Simulation summary

Task: estimate the LDA result for ZrO2 (polar orthorhombic Pca2₁) doped with Sb on 6.25% of the cation sublattice and charge-balanced by vacancies on 1.56% of O sites (no applied stress, random alloy modelled by one Zr30Sb2O63 SQS, single-domain, axis convention: 1 the longest axis, 3 parallel to P on the fluorite-referenced branch) (remark: not checked against measurements).
Answer: piezoelectric tensor element e33 -1.56 C/m², piezoelectric tensor element e31 -1.18 C/m², piezoelectric tensor element e32 -1.61 C/m², piezoelectric tensor element e15 -0.20 C/m² and piezoelectric tensor element e24 0.73 C/m²

Task: estimate the r²SCAN result for wurtzite AlN with Zn on 8.33% of the cation sites and Ti on 8.33% of the cation sites (stress-free, one quasi-random Al40Zn4Ti4N48 cell, single domain) (remark: not checked against measurements).
Answer: piezoelectric tensor element e33 1.67 C/m², piezoelectric tensor element e31 -0.56 C/m², piezoelectric tensor element e15 -0.25 C/m² and effective piezoelectric stress coefficient e31,f of a clamped film -1.14 C/m²

Task: estimate the LDA result for wurtzite Al0.75Sc0.25N with Y on 8.33% of the cation sites ((0001) film at +1% biaxial strain, one quasi-random Al32Sc12Y4N48 cell, single domain) (remark: not checked against measurements).
Answer: piezoelectric tensor element e33 2.96 C/m², piezoelectric tensor element e31 -0.80 C/m², piezoelectric tensor element e15 -0.26 C/m² and effective piezoelectric stress coefficient e31,f of a clamped film -2.90 C/m²

Task: estimate the LDA result for wurtzite Al0.83Sc0.17N with Lu on 4.17% of the cation sites (stress-free, one quasi-random Al38Sc8Lu2N48 cell, single domain) (remark: not checked against measurements).
Answer: piezoelectric tensor element e33 2.17 C/m², piezoelectric tensor element e31 -0.74 C/m², piezoelectric tensor element e15 -0.33 C/m² and effective piezoelectric stress coefficient e31,f of a clamped film -1.87 C/m²